Calculated properties

hybrid DFT (HSE06) predicts that the (010) surface of MgHg2SeTe2 in Cm (4.5 Å film) has a surface energy of 0.15 J m⁻². DFT-PBEsol gives a neutral phosphorus antisite on the indium site (PIn) (next to 1 P and 4 Sb) in triclinic ordered InP0.5Sb0.5 in P-1 (pure-element reservoirs, 36-atom supercell) a formation energy E_f of 0.40 eV. DFT-PBEsol gives a substitutional niobium impurity at the zirconium site (NbZr) in trigonal ZrPdAs in P31m (site fraction 1/9) a substitution energy of 1.46 eV. optB88-vdW predicts that a substitutional tantalum impurity at the gallium site (TaGa) in B2 CoGa in Pm-3m (site fraction 1/16) has a density of states within about 0.4 eV of the Fermi energy of 0.583 states/eV per atom, a spin polarization near the Fermi level of 15.91 %, a net spin magnetization integrated over the cell of 4.018 Bohr magnetons and a largest local spin magnetic moment μ_spin of 0.318 Bohr magnetons. As measured, Cr2B (I4/mcm) has a band gap of 0 eV (tetragonal, metallic, no gap). hybrid DFT (HSE06) predicts that CuAl2-type dichromium boride has a computed E_g of 0.00 eV. MACE-MPA-0 (machine-learned potential) gives tetragonal HfTi3Mo4N4 in I4mm a V/N of 12.1 Å³ per atom. hybrid DFT (HSE06) gives the (1 0 0) facet of orthorhombic Hf2AlSi2 in Immm (7.7 Å thick) a work function Φ of 4.31 eV. DFT (r2SCAN) predicts that the (1 0 0) facet of monoclinic CaZn3Ge2 in C2/m (21.5 Å thick) has a surface energy of 0.92 J m⁻².